DFT results

At the DFT-HSE06 level, monoclinic AgAuPdSn4 (#10) (remark: doubtful: it includes the strain energy of another functional's geometry) shows a ΔE_mix vs. R-3m Pd2AuSn4 and R-3m Ag2AuSn4 of 10.63 meV atom⁻¹.